Simulation summary

Formula	Case	Method	Remark	Result
gaseous TiCp2Cl	name: chlorobis(cyclopentadienyl)titanium	ωB97M-V//ωB97X-D3(BJ)	not checked against measurements	first vertical ionization energy 6.93 eV; AIE 6.90 eV; vertical electron affinity (VEA) 0.51 eV; adiabatic electron affinity (EA_a) 0.85 eV; anion vertical electron detachment energy (VEDE) 0.99 eV
gaseous In(NCO)2	name: bis(isocyanato)indium	B2GP-PLYP-D3(BJ)//ωB97X-D3(BJ)	not checked against measurements	first vertical ionization energy 9.01 eV; AIE 8.13 eV; vertical electron affinity (VEA) 2.95 eV; adiabatic electron affinity (EA_a) 3.61 eV; anion vertical electron detachment energy (VEDE) 4.14 eV
gaseous InMe2(AsH3)	name: (arsine)dimethylindium	B2GP-PLYP-D3(BJ)//ωB97X-D3(BJ)	not checked against measurements	first vertical ionization energy 6.15 eV; AIE 5.24 eV; vertical electron affinity (VEA) 0.63 eV; adiabatic electron affinity (EA_a) 1.18 eV; anion vertical electron detachment energy (VEDE) 1.60 eV
gaseous SiCl(OMe)	name: chloro(methoxo)silicon	PBE0-D3(BJ)//ωB97X-D3(BJ)	not checked against measurements	first vertical ionization energy 9.62 eV; AIE 8.99 eV; adiabatic electron affinity (EA_a) 0.55 eV; anion vertical electron detachment energy (VEDE) 1.01 eV
gaseous TeHBr	name: bromohydridotellurium	ωB97M-V//ωB97X-D3(BJ)	not checked against measurements	first vertical ionization energy 8.80 eV; AIE 8.76 eV; vertical electron affinity (VEA) 0.79 eV; adiabatic electron affinity (EA_a) 1.85 eV; anion vertical electron detachment energy (VEDE) 2.76 eV
gaseous Rh(MeCp)(cod)	name: (1,5-cyclooctadiene)(methylcyclopentadienyl)rhodium	r2SCAN-D4//ωB97X-D3(BJ)	not checked against measurements	first vertical ionization energy 6.77 eV; AIE 6.38 eV
gaseous TaO2I	name: iododioxotantalum	CCSD(T)//ωB97X-D3(BJ)	not checked against measurements	first vertical ionization energy 10.12 eV; AIE 9.76 eV; adiabatic electron affinity (EA_a) 2.79 eV
gaseous allyl	name: allyl radical	CCSD(T)//ωB97X-D3(BJ)	not checked against measurements	first vertical ionization energy 8.08 eV; vertical electron affinity (VEA) 0.33 eV; anion vertical electron detachment energy (VEDE) 0.46 eV
gaseous C2F5	name: pentafluoroethyl radical	r2SCAN-D4//ωB97X-D3(BJ)	not checked against measurements	first vertical ionization energy 10.58 eV; vertical electron affinity (VEA) 0.48 eV; anion vertical electron detachment energy (VEDE) 2.56 eV
gaseous SiHFBrI	name: bromofluoroiodosilane	PBE0-D3(BJ)//ωB97X-D3(BJ)	-	first vertical ionization energy 9.99 eV; AIE 9.76 eV
gaseous ZrH3(SH)	name: trihydrido(sulfanyl)zirconium	r2SCAN-D4//ωB97X-D3(BJ)	not checked against measurements	first vertical ionization energy 9.98 eV; first adiabatic ionization energy (cation relaxes to a rearranged structure) 7.97 eV; vertical electron affinity (VEA) 0.74 eV; adiabatic electron affinity (EA_a) 1.19 eV; anion vertical electron detachment energy (VEDE) 1.37 eV
gaseous YCl2Br	name: bromodichloroyttrium	PBE0-D3(BJ)//ωB97X-D3(BJ)	not checked against measurements	first vertical ionization energy 10.58 eV; AIE 10.01 eV; vertical electron affinity (VEA) 1.50 eV; adiabatic electron affinity (EA_a) 1.59 eV; anion vertical electron detachment energy (VEDE) 1.75 eV
gaseous TiCl2Br	name: bromodichlorotitanium	CCSD(T)//ωB97X-D3(BJ)	a large triples correction	first vertical ionization energy 8.95 eV
gaseous RhBr(CO)3	name: bromotricarbonylrhodium	ωB97M-V//ωB97X-D3(BJ)	not checked against measurements	first vertical ionization energy 9.12 eV; AIE 8.85 eV; vertical electron affinity (VEA) 1.05 eV; adiabatic electron affinity (EA_a) 1.52 eV; anion vertical electron detachment energy (VEDE) 2.48 eV
gaseous H2CN	name: methaniminyl radical	PBE0-D3(BJ)//ωB97X-D3(BJ)	not checked against measurements	first vertical ionization energy 10.74 eV; first adiabatic ionization energy (cation relaxes to a rearranged structure) 7.59 eV; vertical electron affinity (VEA) 0.24 eV; anion vertical electron detachment energy (VEDE) 0.45 eV
gaseous iPrNH2	name: isopropylamine	CCSD(T)//ωB97X-D3(BJ)	-	first vertical ionization energy 9.49 eV; AIE 8.75 eV